Relaxed structures from a DFT study of N on P's site at the In core of the 30° Shockley partial in InP (F-43m)

They can include metastable forms and reference structures, such as a clean host or a free molecule. Learned potentials proposed many of the starting structures, and made any amorphous part.

The defect in the dipole's cell (In288NP287, charge -2), relaxed in r2SCAN:
576
Lattice="22.3452 -20.4671 0.9988 21.172 20.4671 -0.9253 0 0 16.707" pbc="T T T"
P 13.009 9.794 -0.407
P 27.527 9.785 -0.25
In 15.435 10.637 -0.275
In 29.922 10.672 -0.341
P 17.899 6.387 -0.229
P 25.155 6.377 -0.191
In 20.317 7.227 -0.191
In 27.561 7.23 -0.245
P 20.292 9.784 -0.205
In 22.707 10.636 -0.198
P 15.466 13.201 -0.248
P 22.713 13.192 -0.158
In 17.892 14.046 -0.168
In 25.125 14.054 -0.195
In 25.233 3.822 -0.134
In 32.52 3.802 -0.102
P 17.957 16.603 -0.071
P 25.16 16.605 -0.106
In 22.942 0.415 0.02
In 20.385 17.468 -0.044
P 13.346 -0.43 0.071
In 28 -2.983 0.232
In 13.469 -2.976 0.25
In 11.146 -6.401 0.443
P 11.104 -3.872 0.424
P 32.965 -3.735 0.356
In 32.946 -6.318 0.481
P 8.745 -7.258 0.624
In 6.393 -2.969 0.755
In 35.378 -2.869 0.847
P 6.514 -0.421 0.948
In 4.155 0.436 0.977
P 42.928 -0.441 1.131
In 40.543 0.426 1.185
P 35.55 -0.313 1.267
P 4.416 2.99 1.261
In 6.885 3.788 1.346
P 6.929 6.365 1.442
In 35.641 3.811 1.562
P 35.919 6.373 1.569
In 9.365 7.195 1.617
P 11.882 2.921 1.741
N 33.533 3.176 1.738
In 31.16 7.309 1.701
P 31.133 9.848 1.734
In 11.796 10.673 1.662
P 9.791 -0.56 1.777
In 14.282 3.814 1.846
P 14.246 6.381 1.764
P 28.776 6.389 1.832
In 16.667 7.227 1.849
P 16.657 9.79 1.823
In 26.319 10.635 1.844
In 28.834 3.826 1.897
P 21.53 6.375 1.905
In 23.941 7.224 1.897
P 23.91 9.78 1.888
In 19.078 10.635 1.882
P 19.098 13.195 1.922
P 26.31 13.185 1.884
In 21.517 14.051 1.94
P 31.356 -0.372 1.961
P 19.187 2.976 1.95
P 26.438 2.97 1.961
In 21.601 3.818 1.968
P 21.575 16.608 2.037
In 23.996 17.478 2.005
P 16.899 -0.42 2.133
P 24.179 -0.446 2.103
In 19.306 0.422 2.107
In 26.575 0.415 2.066
In 12.061 0.37 2.154
P 19.502 -17.482 2.312
In 21.918 -16.622 2.267
P 22.001 -14.062 2.346
P 19.578 -7.251 2.349
In 21.989 -6.401 2.336
P 21.929 -3.844 2.254
In 17.063 -2.972 2.273
In 24.341 -2.999 2.265
In 33.52 0.991 2.289
In 17.158 -13.235 2.404
In 24.422 -13.213 2.356
P 17.184 -10.671 2.424
P 24.449 -10.65 2.377
In 19.593 -9.811 2.377
In 26.875 -9.808 2.423
P 26.871 -7.243 2.384
In 14.733 -6.371 2.425
P 14.665 -3.819 2.361
P 29.263 -3.808 2.35
In 31.683 -2.889 2.38
In 12.364 -9.762 2.546
In 29.293 -6.375 2.457
In 9.915 -2.943 2.527
P 31.729 -10.688 2.563
P 12.327 -7.209 2.557
P 34.163 -7.214 2.595
In 7.541 -6.419 2.729
In 36.592 -6.375 2.818
P 7.552 -3.885 2.813
P 36.641 -3.808 2.904
In 39.097 -3.003 3.021
P 2.999 -0.428 3.096
In 7.877 0.398 3.056
P 39.336 -0.453 3.248
In 0.605 0.429 3.166
In 36.945 0.377 3.342
P 8.105 2.947 3.465
P 37.002 2.96 3.552
In 32.517 3.92 3.593
P 10.583 6.315 3.738
In 34.771 7.298 3.654
In 10.568 3.722 3.758
P 32.372 6.459 3.751
In 12.998 7.211 3.832
P 13.007 9.79 3.771
In 29.932 10.663 3.842
P 30.12 2.981 3.924
In 27.566 7.24 3.917
P 27.529 9.793 3.925
In 15.43 10.646 3.898
P 15.452 13.215 3.92
P 15.529 2.97 3.968
In 17.95 3.816 4.025
In 25.23 3.823 4.043
P 17.892 6.376 3.95
P 25.16 6.379 3.981
In 20.311 7.222 3.988
P 20.29 9.781 3.972
In 22.706 10.634 3.98
P 22.716 13.192 4.021
In 17.883 14.047 4.011
In 25.13 14.053 3.989
In 30.132 0.406 4.064
P 22.827 2.97 4.063
P 17.942 16.606 4.114
P 25.176 16.611 4.081
In 20.37 17.47 4.133
P 20.571 -0.435 4.179
P 27.75 -0.447 4.182
In 15.647 0.417 4.214
In 22.967 0.416 4.175
P 23.122 -17.476 4.348
P 18.306 -3.836 4.349
In 20.708 -2.988 4.329
P 13.227 -0.428 4.34
In 18.244 -16.633 4.381
In 25.555 -16.626 4.351
P 25.629 -14.062 4.446
In 20.786 -13.217 4.435
P 23.213 -7.247 4.43
In 18.369 -6.389 4.432
P 25.576 -3.848 4.369
In 27.994 -2.989 4.411
P 18.373 -14.073 4.477
In 28.062 -13.225 4.515
P 20.811 -10.656 4.461
P 28.092 -10.655 4.525
In 15.998 -9.789 4.514
In 23.227 -9.807 4.46
P 15.967 -7.24 4.49
In 25.634 -6.406 4.46
P 32.987 -3.727 4.53
In 13.455 -2.974 4.458
P 13.593 -10.63 4.599
In 30.519 -9.801 4.63
P 30.532 -7.222 4.565
In 11.116 -6.345 4.66
In 32.95 -6.312 4.653
P 11.048 -3.776 4.681
P 8.737 -7.259 4.809
In 6.424 -3.006 4.939
In 35.443 -2.968 5.018
P 6.652 -0.447 5.145
In 33.588 0.737 5.108
In 4.246 0.427 5.186
P 42.879 -0.435 5.299
In 40.483 0.429 5.373
P 4.424 2.987 5.443
P 35.79 -0.464 5.465
In 6.87 3.824 5.528
P 6.924 6.388 5.62
In 35.95 3.908 5.697
P 35.978 6.456 5.73
P 33.548 3.178 5.824
In 9.362 7.2 5.796
In 11.792 10.673 5.838
P 11.833 2.882 5.934
P 14.229 6.356 5.945
In 31.169 7.251 5.876
P 31.143 9.802 5.903
In 14.265 3.784 6.031
In 28.878 3.832 6.004
P 28.774 6.385 5.995
In 16.654 7.215 6.025
P 16.648 9.78 5.994
In 26.32 10.625 6.025
P 31.482 -0.365 6.142
P 19.202 2.977 6.123
P 26.468 2.975 6.118
In 21.612 3.821 6.144
P 21.537 6.377 6.08
In 23.949 7.223 6.071
P 23.91 9.777 6.065
In 19.072 10.626 6.058
P 19.094 13.186 6.094
P 26.305 13.176 6.07
In 21.512 14.046 6.116
P 21.567 16.604 6.207
In 23.984 17.477 6.183
P 16.981 -0.437 6.254
P 24.167 -0.443 6.281
In 19.368 0.424 6.253
In 26.557 0.42 6.258
In 21.894 -16.624 6.432
P 21.933 -3.836 6.428
In 17.099 -2.989 6.434
In 24.345 -2.994 6.44
P 19.467 -17.475 6.462
P 21.992 -14.063 6.519
In 24.415 -13.212 6.531
P 19.587 -7.234 6.523
In 21.997 -6.392 6.511
P 14.713 -3.863 6.504
P 29.267 -3.809 6.524
In 12.093 0.38 6.533
In 17.205 -13.181 6.577
P 17.207 -10.629 6.598
P 24.445 -10.649 6.553
In 19.614 -9.789 6.552
In 26.872 -9.808 6.606
P 26.87 -7.242 6.563
In 14.758 -6.412 6.587
In 29.293 -6.376 6.634
In 31.69 -2.892 6.555
P 31.726 -10.686 6.74
In 12.379 -9.827 6.697
P 12.364 -7.286 6.678
P 34.158 -7.216 6.771
In 7.538 -6.446 6.923
In 9.932 -3.102 6.911
In 36.591 -6.398 7.013
P 7.528 -3.905 7.03
P 36.637 -3.839 7.124
In 39.077 -2.992 7.206
P 2.98 -0.428 7.244
In 0.591 0.433 7.308
In 7.657 0.422 7.352
P 39.273 -0.437 7.453
In 36.881 0.458 7.591
P 8.08 2.953 7.635
P 9.935 -0.638 7.769
P 37.084 3.012 7.778
In 34.775 7.272 7.839
P 10.572 6.311 7.915
P 13.002 9.785 7.947
In 10.56 3.721 7.965
In 32.376 3.924 7.961
P 32.361 6.467 7.972
In 12.991 7.207 8.012
In 29.932 10.624 8.013
P 15.564 2.974 8.139
P 30.017 3.002 8.13
P 17.901 6.389 8.125
In 27.572 7.215 8.1
P 20.29 9.784 8.15
P 27.529 9.768 8.101
In 15.43 10.628 8.077
P 15.46 13.192 8.102
In 30.199 0.456 8.19
P 22.845 2.971 8.237
In 17.976 3.833 8.197
In 25.255 3.818 8.21
P 25.163 6.372 8.158
In 20.32 7.227 8.164
In 22.706 10.631 8.159
P 22.705 13.187 8.201
In 17.885 14.041 8.184
In 25.117 14.041 8.172
P 27.801 -0.432 8.333
P 17.948 16.598 8.279
P 25.137 16.593 8.263
In 20.372 17.467 8.307
P 20.572 -0.431 8.365
In 15.86 0.433 8.358
In 22.968 0.416 8.36
P 23.109 -17.473 8.514
In 25.545 -16.625 8.529
P 18.315 -3.836 8.53
P 25.581 -3.84 8.545
In 20.715 -2.984 8.506
P 13.528 -0.491 8.453
In 18.316 -16.616 8.589
P 25.624 -14.062 8.62
In 20.797 -13.205 8.616
P 20.817 -10.644 8.64
In 23.232 -9.799 8.64
P 23.216 -7.24 8.608
In 18.373 -6.39 8.612
In 25.636 -6.399 8.638
In 13.55 -3.047 8.62
In 28 -2.978 8.581
P 18.387 -14.055 8.657
In 28.059 -13.234 8.707
P 28.089 -10.663 8.708
In 15.995 -9.797 8.696
P 15.971 -7.246 8.674
P 30.527 -7.229 8.744
P 32.971 -3.738 8.712
P 13.592 -10.648 8.782
In 30.515 -9.806 8.809
In 11.186 -6.571 8.82
In 32.946 -6.32 8.832
P 11.23 -4.062 8.835
P 8.749 -7.302 8.985
In 6.365 -2.997 9.141
In 35.409 -2.922 9.202
P 6.43 -0.448 9.385
In 4.087 0.445 9.398
P 42.906 -0.44 9.459
In 40.523 0.429 9.519
P 35.601 -0.389 9.635
P 4.395 2.993 9.63
In 6.868 3.784 9.735
P 6.921 6.359 9.808
In 35.916 3.89 9.894
P 35.97 6.44 9.924
P 9.993 -0.659 10.023
In 9.357 7.191 9.981
In 11.79 10.668 10.016
P 11.897 2.905 10.087
P 33.509 3.145 10.078
P 14.246 6.378 10.117
In 31.158 7.277 10.079
P 31.142 9.818 10.097
In 14.304 3.813 10.2
P 28.774 6.378 10.19
In 16.668 7.227 10.204
P 16.652 9.788 10.178
P 23.92 9.779 10.241
In 19.074 10.632 10.236
In 26.332 10.628 10.2
P 26.323 13.18 10.241
P 31.267 -0.452 10.325
P 19.217 2.984 10.3
P 26.448 2.967 10.315
In 21.631 3.826 10.32
In 28.848 3.821 10.251
P 21.545 6.381 10.257
In 23.958 7.223 10.25
P 19.087 13.19 10.276
In 21.504 14.045 10.297
In 26.588 0.413 10.416
P 21.547 16.6 10.392
In 23.962 17.47 10.37
P 17.013 -0.431 10.478
P 24.187 -0.441 10.457
In 12.271 0.379 10.48
In 19.392 0.432 10.457
In 21.919 -16.619 10.621
P 21.932 -3.835 10.608
In 17.123 -2.985 10.623
In 24.345 -2.993 10.617
P 19.507 -17.48 10.664
P 21.996 -14.059 10.7
In 24.417 -13.213 10.712
P 24.442 -10.652 10.733
In 19.609 -9.79 10.731
P 26.856 -7.254 10.742
P 19.585 -7.235 10.705
In 21.996 -6.391 10.69
P 14.744 -3.867 10.715
P 29.232 -3.84 10.705
In 31.651 -2.95 10.74
In 33.501 0.675 10.707
In 17.2 -13.189 10.759
P 17.202 -10.636 10.781
In 26.867 -9.818 10.788
In 14.77 -6.416 10.777
In 29.277 -6.399 10.813
P 31.723 -10.693 10.917
In 12.395 -9.858 10.904
P 12.393 -7.326 10.912
P 34.158 -7.22 10.949
In 9.998 -3.121 10.855
In 7.559 -6.432 11.093
In 36.592 -6.4 11.18
P 7.576 -3.886 11.176
P 36.648 -3.84 11.272
In 39.096 -3.009 11.377
In 7.887 0.323 11.423
P 2.897 -0.438 11.458
In 0.53 0.439 11.515
P 39.35 -0.46 11.6
In 36.964 0.373 11.708
P 8.154 2.885 11.799
P 37.081 2.956 11.947
In 34.781 7.271 12.037
In 10.608 3.705 12.135
P 10.587 6.303 12.084
P 13.005 9.789 12.124
In 32.392 3.97 12.246
P 32.357 6.498 12.176
In 12.999 7.211 12.187
In 29.941 10.64 12.208
P 15.559 2.978 12.316
P 30.047 2.958 12.336
P 17.903 6.385 12.302
P 25.168 6.375 12.341
In 20.321 7.226 12.339
In 27.575 7.229 12.286
P 20.294 9.784 12.324
P 27.535 9.781 12.284
In 15.428 10.642 12.257
In 22.71 10.634 12.331
P 15.449 13.208 12.286
In 25.128 14.051 12.339
P 22.847 2.974 12.424
In 17.973 3.827 12.371
In 25.257 3.819 12.41
P 22.715 13.189 12.372
In 17.878 14.044 12.368
P 25.169 16.602 12.422
P 27.733 -0.457 12.546
In 15.762 0.426 12.53
In 22.983 0.419 12.539
In 30.123 0.379 12.457
P 17.932 16.601 12.474
In 20.356 17.468 12.493
P 13.392 -0.451 12.612
P 20.588 -0.429 12.559
P 23.101 -17.471 12.714
In 25.54 -16.622 12.726
P 25.563 -3.851 12.728
P 18.321 -3.833 12.724
In 20.721 -2.983 12.693
In 18.3 -16.627 12.767
P 18.382 -14.064 12.837
P 25.622 -14.06 12.804
In 20.791 -13.209 12.795
P 20.809 -10.648 12.819
In 23.225 -9.803 12.818
P 23.206 -7.244 12.788
In 18.376 -6.387 12.797
In 25.626 -6.407 12.818
In 13.504 -3.005 12.777
In 27.981 -2.999 12.767
In 28.062 -13.245 12.893
P 28.091 -10.671 12.886
In 15.999 -9.792 12.882
P 15.976 -7.243 12.868
P 30.529 -7.232 12.92
P 32.984 -3.734 12.889
P 13.602 -10.655 12.988
In 30.516 -9.809 12.988
In 11.165 -6.446 12.979
In 32.948 -6.318 13.009
P 11.145 -3.913 12.968
P 8.757 -7.281 13.166
In 6.403 -2.961 13.291
In 35.45 -2.973 13.374
P 6.545 -0.424 13.489
In 4.178 0.42 13.514
In 33.593 0.666 13.511
P 42.856 -0.438 13.666
In 40.472 0.43 13.736
P 35.832 -0.477 13.84
P 4.425 2.978 13.794
In 6.908 3.732 13.894
P 6.938 6.325 13.973
In 35.938 3.881 14.059
P 35.972 6.434 14.113
In 9.364 7.184 14.148
P 9.8 -0.583 14.178
In 11.791 10.67 14.193
P 11.891 2.906 14.275
P 33.56 3.086 14.345
P 14.247 6.377 14.293
In 31.171 7.252 14.304
P 31.145 9.804 14.291
In 14.291 3.808 14.378
In 28.892 3.828 14.437
P 21.538 6.379 14.434
P 28.775 6.382 14.374
In 16.667 7.227 14.377
In 23.95 7.226 14.425
P 16.656 9.789 14.35
P 23.915 9.781 14.417
In 19.078 10.632 14.411
In 26.324 10.635 14.376
P 19.097 13.19 14.448
P 26.319 13.186 14.415
P 31.461 -0.388 14.533
P 19.202 2.98 14.479
P 26.476 2.975 14.508
In 21.612 3.822 14.497
In 21.514 14.047 14.467
In 23.985 17.475 14.527
P 16.965 -0.426 14.641
In 19.356 0.427 14.627
In 26.547 0.419 14.622
P 21.568 16.603 14.558
P 24.158 -0.443 14.653
In 12.064 0.346 14.671
In 21.888 -16.621 14.81
P 21.928 -3.837 14.797
In 17.09 -2.979 14.798
In 24.34 -2.995 14.803
P 19.465 -17.477 14.865
P 21.989 -14.061 14.88
In 17.196 -13.189 14.937
In 24.411 -13.211 14.891
P 24.442 -10.649 14.909
In 19.608 -9.791 14.913
P 19.581 -7.235 14.892
P 26.864 -7.248 14.916
In 21.992 -6.393 14.873
P 14.701 -3.84 14.882
P 29.254 -3.823 14.877
In 31.672 -2.909 14.911
P 17.201 -10.635 14.967
In 26.869 -9.813 14.96
In 14.751 -6.391 14.952
In 29.287 -6.386 14.987
P 31.726 -10.698 15.093
In 12.377 -9.813 15.075
P 12.361 -7.271 15.068
P 34.156 -7.218 15.128
In 9.936 -2.945 15.05
In 7.548 -6.405 15.261
P 7.559 -3.872 15.35
In 36.587 -6.39 15.376
P 36.628 -3.829 15.495
In 39.072 -2.992 15.568
P 2.949 -0.432 15.59
In 7.98 0.314 15.677
In 0.576 0.435 15.669
P 39.293 -0.44 15.827
In 36.91 0.462 15.959
P 8.144 2.9 16.007
P 37.01 3.012 16.188
In 34.754 7.286 16.213
In 10.59 3.724 16.303
P 10.589 6.318 16.263
P 32.382 6.377 16.37
In 13.001 7.216 16.361
P 15.549 2.98 16.494
P 30.091 2.993 16.547
In 17.96 3.828 16.549
In 30.174 0.441 16.572
P 22.827 2.969 16.597
P 20.541 -0.432 16.743
P 27.785 -0.439 16.695
In 15.72 0.426 16.703
P 23.119 -17.473 16.875
In 25.556 -16.624 16.878
P 18.291 -3.83 16.902
P 25.581 -3.843 16.902
In 20.696 -2.985 16.871
In 18.259 -16.622 16.976
P 18.376 -14.064 17.017
P 25.629 -14.061 16.972
In 20.788 -13.212 16.976
In 28.07 -13.246 17.044
P 20.813 -10.652 16.996
In 23.228 -9.804 16.996
P 15.952 -7.233 17.046
P 23.215 -7.245 16.964
In 18.357 -6.385 16.976
In 25.635 -6.401 16.992
P 28.094 -10.671 17.054
In 15.983 -9.788 17.059
P 30.529 -7.229 17.096
P 13.578 -10.631 17.163
In 30.518 -9.808 17.161
